Simulation summary

Q: What does LDA give for beta-Sn (No. 141) (-1% uniaxial deformation along [001])?
A: The lowest ω_opt(Γ) (< 0 if imaginary) is 46.86 cm^-1.